First-principles data

When a Si dangling bond (backed by three Si) with added H near the interface of HfO2/SiO2 on Si(001) (distance from interface 4 0.7 Å, within Si, underside (001) face adjoining SiO2) is calculated with r²SCAN (remark: one site in one model; this method missed its lab check), the Si-H bond length, charge state 0 is 1.477 Å, the harmonic Si-H stretch wavenumber, charge state 0 is 2273 cm-1, the anharmonic Si-H stretch wavenumber, charge state 0 is 2214 cm-1, the harmonic ω(Si-D) at charge state 0 is 1635 cm-1 and the anharmonic Si-D LVM wavenumber, q = 0 is 1605 cm-1.